Simulation summary

compound  space group  case  method  result
tetragonal ZrSiO4  I4_1/amd  H_i defect, C1 geometry, q = +1  r2SCAN  H–O bond length at the defect 0.996 Å; H···O distance from the defect H atom to the nearest acceptor it points toward 1.883 Å; net integrated spin magnetization 0 μB
alpha-quartz GeO2  P3_121  (Al_Ge + H_i) complex, C1 geometry, q = 0  PBEsol at r2SCAN's lattice  H–O bond length at the defect 1.004 Å; H···O distance from the defect H atom to the nearest acceptor it points toward 1.957 Å; average Al–O bond length over 3 bonds to the defect Al 1.729 Å